{"formula": "Rb4Ca3CdCl12", "sg": "Im-3m", "case": "-0.75% uniaxial strain along [001]", "xc": "PET-MAD-S 1.6 (machine-learned potential)", "strain energy [meV/atom]": 0.298, "uniaxial stress (tension positive) [GPa]": -0.435}
{"formula": "Ni₆GeSi", "sg": "P4/mmm, no. 123", "case": "(001)-plane biaxial strain: +2%, cell clamped out of plane", "xc": "DFT (PBEsol)", "strain energy [meV/atom]": 12.55, "mean in-plane normal stress in the tension-positive convention [GPa]": 9.025}
{"formula": "Ta₂O₅", "sg": "Cmmm, no. 65", "case": "+0.5% biaxial strain parallel to (100)", "xc": "PET-MAD-S 1.6+D3(BJ) (machine-learned potential)", "strain energy [meV/atom]": 1.057, "mean in-plane normal stress in the tension-positive convention [GPa]": 2.413}
{"formula": "GeSiAs₂Cl₂", "sg": "C2, no. 5", "case": "+1.5% biaxial strain parallel to (001)", "xc": "PBE+D3(BJ)", "strain energy [meV/atom]": 0.723, "mean in-plane normal stress in the tension-positive convention [GPa]": 0.283}
{"formula": "anatase TiO₂", "sg": "I4₁/amd, no. 141", "case": "[110] axis strained uniaxially by -2%", "xc": "DFT (PBE)", "strain energy [meV/atom]": 2.459, "uniaxial stress (tension positive) [GPa]": -3.178}
{"formula": "B₂HfO₅", "sg": "P2₁/c, no. 14", "case": "sheared by +2.25% between the [001] and [010] axes", "xc": "SevenNet-0 (machine-learned potential)", "strain energy [meV/atom]": 1.822, "shearing stress [GPa]": 3.001}
{"formula": "YSc₂N₃", "sg": "I4/mmm, no. 139", "case": "+1.6% biaxial strain parallel to (001)", "xc": "BLYP", "strain energy [meV/atom]": 6.588, "mean in-plane normal stress in the tension-positive convention [GPa]": 5.092}
{"formula": "ZrPtS₄", "case": "two-dimensional (2D) nanosheet, uniaxially strained in-plane by +2%, normal to a shortest lattice vector, remaining dimensions unchanged", "xc": "SevenNet-0 (machine-learned potential)", "strain energy [meV/atom]": 1.598, "σ2D (uniaxial, tensile positive) [N/m]": 0.692}